Calculations on rhombohedral Cr1 I6 O18 Sr1 (No. 146) with PBE+U yield a lattice constant a of 11.21 Å and a lattice constant c of 11.35 Å.